First-principles data

the study of adsorption in the RPA (on RPBE's orbitals and structures) predicts that the Ir3Ge (101) surface (space group I4/mcm) has an E_top − E_other for CO (RPA, most favorable other site) of -0.50 eV.

the study of adsorption in the RPA (on RPBE's orbitals and structures) gives the WRu3 (0001) surface (space group P63/mmc) (sites: 2) an E_top − E_other for CO (RPA, most favorable other site) of -0.03 eV.

the study of adsorption in the RPA (on RPBE's orbitals and structures) gives the Hf2TaB6 (11-21) surface (space group P6/mmm) an E_top − E_other for CO (RPA, most favorable other site) of -0.22 eV.

the study of adsorption in the RPA (on RPBE's orbitals and structures) gives the Pt6B (001) surface (space group C2/c) an E_top − E_other for CO (RPA, most favorable other site) of -0.12 eV and a RPA site energy difference for adsorbed H (atop minus most favorable other site) of 0.00 eV.

the study of adsorption in the RPA (on RPBE's orbitals and structures) predicts that the TiRh2Cu (111) surface (space group P4/mmm) has an E_top − E_other for CO (RPA, most favorable other site) of 0.09 eV.

the study of adsorption in the RPA (on RPBE's orbitals and structures) predicts that the (001) surface of Zr2NiGe2 (space group C2/m) has an E_top − E_other for CO (RPA, most favorable other site) of -0.16 eV.

the study of adsorption in the RPA (on RPBE's orbitals and structures) predicts that the ordered W0.875Mo0.125 (110) surface (space group Im-3m) (sites: 2) has an E_top − E_other for CO (RPA, most favorable other site) of 0.19 eV.

the study of adsorption in the RPA (on RPBE's orbitals and structures) predicts that the ScIr7 (111) surface (space group Fm-3m) has an E_top − E_other for CO (RPA, most favorable other site) of -0.18 eV.